{"compound": "α-beryllium oxide", "system": "Crᵢ migration, path: the lowest for long-range travel within one plane, charge +3", "method": "HSE06", "remark": "a rival form or path lies close; the supercell may bias an open shell's anisotropy; not checked against measurements", "dE_m/dε for in-plane biaxial strain, (001) plane (ε > 0 in tension) [meV/%]": 22, "lower limit over orientations of the slope of hopping barrier versus tensile strain, uniaxial loading along [100] [meV/%]": -28, "maximum strain derivative of the migration barrier over orientations, uniaxial stress along [100] (tensile strain positive) [meV/%]": 29}
{"compound": "cubic Sc2O3", "space_group": "Ia-3", "system": "Mn migration by the interstitial mechanism, path: the lowest for long-range travel, charge +3", "method": "HSE06", "remark": "a rival form or path lies close; the supercell may bias an open shell's anisotropy; not checked against measurements", "lowest slope of migration energy vs. tensile biaxial strain in the (001) plane among hop orientations [meV/%]": -238, "biaxial strain sensitivity of the activation energy for migration, (001) plane, tension positive, signed maximum over orientations [meV/%]": 30, "lower limit over orientations of the slope of hopping barrier versus tensile strain, uniaxial loading along [110] [meV/%]": -168, "maximum strain derivative of the migration barrier over orientations, uniaxial stress along [110] (tensile strain positive) [meV/%]": 52}
{"compound": "sinoite (disilicon dinitride oxide)", "system": "Crᵢ migration, path: the lowest for long-range travel along one line, charge +1", "method": "PBEsol", "remark": "the supercell may bias an open shell's anisotropy; not checked against measurements", "dE_m/dε for in-plane biaxial strain, (001) plane (ε > 0 in tension) [meV/%]": -97, "strain coefficient of the migration energy under uniaxial tension along [100] [meV/%]": -4}
{"compound": "α-quartz germanium dioxide", "space_group": "No. 152", "system": "interstitial vanadium diffusion, path: the lowest for long-range travel along one line, charge +2", "method": "DD-r2SCAN", "remark": "a rival form or path lies close; the supercell may bias an open shell's anisotropy; not checked against measurements", "dE_m/dε for in-plane biaxial strain, (001) plane (ε > 0 in tension) [meV/%]": 5, "lower limit over orientations of the slope of hopping barrier versus tensile strain, uniaxial loading along [100] [meV/%]": -36, "maximum strain derivative of the migration barrier over orientations, uniaxial stress along [100] (tensile strain positive) [meV/%]": 33}